Calculated properties

Crystal  Case  Method  Remark  Mixing energy relative to isostructural NbSn₂Se₆ and TaSn₂Se₆ sheets [meV/atom]
TaNbSn₄Se₁₂  2D form  PBE+rVV10L  doubtful: it includes the strain energy of another functional's geometry  -0.659